Calculated properties

| Compound | Space group | System | Functional | Remark | Result |
|---|---|---|---|---|---|
| m-HfO₂ | - | indium replacing hafnium paired with an oxygen vacancy defect, charge -2, spin 1/2, on the O site with 3 Hf at a mean 2.08 Å, about C1 symmetry, nucleus: Hf with 7 O at 2.04 to 2.26 Å, 3.57 Å from the atom with the most spin | PBEsol on HSE06 geometries | - | site spin magnetisation (Voronoi-cell integration) 0.013 electrons |
| Si | - | germanium on a lattice site paired with a carbon interstitial, charge +1, spin 1/2, about Cs symmetry, nucleus: Ge with 4 Si at 2.41 to 2.50 Å, part of the defect, 3.81 Å from the atom with the most spin | HSE06 hybrid DFT | sensitive to the k-mesh | site spin magnetisation (Voronoi-cell integration) 0.001 electrons; p contribution to the site's PAW-sphere spin magnetisation -0.001 electrons |
| 3C-SiC | F4̄3m, No. 216 | fluorine replacing carbon, 3C polytype, charge +2, spin 1/2, about C3v symmetry, nucleus: C with 4 Si at 1.87 to 1.89 Å, 3.57 Å from the atom with the most spin, mean of 3 alike | r2SCAN on HSE06 geometries | probably depends on the cell's size | site spin magnetisation (Voronoi-cell integration) 0.002 electrons |